When a La_{Sr} center (16-fold site) in Sr2Pd5P2 (strontium palladium phosphide) [P4/mmm] (substitution level 1/8) is calculated with optPBE-vdW, the electronic density of states near the Fermi level (within about 0.4 eV) is 0.361 states/eV per atom.
We ran DFT (r2SCAN) on a V_{N} (q = 0) center (site 2 of 4) in YScN2 (yttrium scandium nitride) [P2/m] (24-atom simulation cell) and found that its mean outward relaxation of the nearest neighbours around the defect is 0.077 Å and its largest host-atom relaxation distance is 0.115 Å.
When Ta substituting for Ga (site 2 of 2) in γ-GaSe [R3m] (1 in 14) is calculated with r2SCAN+D3(BJ), the cell length a is 3.776 Å, the lattice parameter c is 24.03 Å, the average of the 4 shortest interatomic distances from the doping site is 2.529 Å and the ΔV_atom/V_atom is 0.810 %.
When the (100) surface of intermetallic Sc3Pd7 [C2/m] (thickness t = 14.1 Å) is calculated with DFT (r2SCAN), the mean nearest-neighbor separation is 2.683 Å, the slab thickness between the outermost nuclei is 12.40 Å and the smallest interatomic separation is 2.608 Å.
When an In_{La} (q = 0) center (next to 3 Ge and 4 In) in La2InGe (lanthanum indium germanide) [Amm2] (28-atom host supercell, chemical potentials taken from the elemental phases) is calculated with PET-OMAD-S (machine-learned potential), the ΔEf is 0.83 eV.
We ran DFT (r2SCAN) on the (11-20) surface of BaInTeO6 [P312] (thickness t = 10.9 Å) and found that its work function is 7.35 eV.
When TaNb3S8 [R3m] is calculated with r2SCAN+rVV10 (remark: doubtful: it includes the strain energy of another functional's geometry), the mixing energy relative to TaS2 and NbS2 in the R3m structure is -6.604 meV/atom.
When a Hf_{i} (q = 0) center in HfZrSn2S8 (hafnium zirconium tin sulfide) [C2/m] (24-atom host supercell, chemical potentials taken from the elemental phases) is calculated with DFT-LDA (remark: doubtful: it includes the strain energy of another functional's geometry), the ΔEf is -4.54 eV.
We ran PET-MAD-S 1.6 (machine-learned potential) on ScNbB3 (scandium niobium boride) [Cmcm] and found that its minimum optical phonon frequency ω_min at the Γ point (imaginary modes negative) is 157.2 cm^-1.
When the (100) surface of intermetallic Au3Ag2In [Pmmn] (thickness t = 9.6 Å) is calculated with hybrid DFT (HSE06), the calculated band gap is 0.00 eV.
We ran DFT (PBEsol) on a neutral Pd vacancy in Zr2Nb2Pd [I4/mmm] (25-atom cell, from the pure elements) and found that its ΔEf is 2.45 eV.
When intermetallic ScRhPt2 [C2/m] is calculated with PBEsol+DMFT, the largest local d moment surviving at long times in the paramagnet is 0.113 Bohr magnetons, the largest instantaneous d-shell moment m_inst is 1.213 Bohr magnetons and the quasiparticle mass enhancement is 1.072.